formula	case	theory	remark	result
Rh(111) with 4.0 Br/nm² on the terrace	etch step *RhBr2 + *Br → RhBr3(g) (the Rh is an adatom, and takes Br from the terrace), 0.99 nm² supercell	RPBE//r²SCAN+rVV10	not checked against measurements; its electronic state is in doubt; r2SCAN+rVV10's magnetism here may be an artefact; the open-shell product is less sure	energy change of reaction through to fully separated products 2.71 eV; E_des of the product from its lowest-energy adsorbed state found 2.89 eV
Cl–Si bond scission of SiCl* to Cl* + Si* over Ru(0001)	-	rev-vdW-DF2	not checked against measurements	reaction energy relative to isolated adsorbed species, without coadsorbate interactions -0.36 eV
elementary step CHNH* → CH* + NH* on θ-CuAl₂(001) with Al termination	-	RPBE//rev-vdW-DF2	not checked against measurements	reaction energy relative to isolated adsorbed species, without coadsorbate interactions -1.42 eV
the reaction CH2CHNH* → CH2CHN* + H* on Al/Ni-terminated NiAl(110)	-	rev-vdW-DF2	not checked against measurements	reaction energy relative to isolated adsorbed species, without coadsorbate interactions -0.10 eV
cyclo[C(CH)CCCHCH]* → CHC(C)CHCHC* on Si-terminated NiSi₂(111)	-	optB88-vdW//rev-vdW-DF2	not checked against measurements; the surface itself rearranges	reaction energy relative to isolated adsorbed species, without coadsorbate interactions 0.60 eV
CCH₂CHC* → CCHCHC* + H* on Ir(211)	-	rev-vdW-DF2	not checked against measurements	reaction energy relative to isolated adsorbed species, without coadsorbate interactions -0.28 eV
surface decomposition of SiH₃F* to SiH₃* + F* on the Si termination of tetragonal-phase WSi₂(112)	-	RPBE//rev-vdW-DF2	not checked against measurements	reaction energy relative to isolated adsorbed species, without coadsorbate interactions -1.24 eV
otherwise Cl-terminated Si(001)-(2×1) with rebonded SB steps	reaction Cl* + H* → HCl(g) (recombinative desorption) at two neighbouring rebonded atoms at a step's foot (Si-Cl and Ge-H), 4.73 nm² supercell	RPBE//r²SCAN+rVV10	not checked against measurements	net reaction energy to the desorbed, separated products 2.31 eV; pre-desorption reaction energy (to adsorbed products) 2.05 eV; desorption energy of the volatile product 0.26 eV
the reaction SiCl2F* → SiClF* + Cl* on Co/Si-terminated CoSi(100)	-	optB88-vdW//rev-vdW-DF2	not checked against measurements	reaction energy relative to isolated adsorbed species, without coadsorbate interactions 0.29 eV
reaction Ti(N(CH3)2)(NH3)* → Ti(N(CH3)2)(NH2)* + H* on N/Ti-terminated TiN(100)	-	optB88-vdW//rev-vdW-DF2	this method puts whole depositions too far uphill	reaction energy relative to isolated adsorbed species, without coadsorbate interactions -0.90 eV
dissociation of Co(cyclo[C(CHCH₃)CHCHCHCH])* into Co* and cyclo[C(CHCH₃)CHCHCHCH]* on the Al/Co-terminated CoAl(110) surface	-	rev-vdW-DF2	this method puts whole depositions too far uphill; the program warned about an electronic state	reaction energy relative to isolated adsorbed species, without coadsorbate interactions 0.50 eV
SiH₃F_ads → SiH₃_ads + F_ads on silicon-terminated NbSi₂(10-12)	-	optB88-vdW//rev-vdW-DF2	not checked against measurements	reaction energy relative to isolated adsorbed species, without coadsorbate interactions -0.18 eV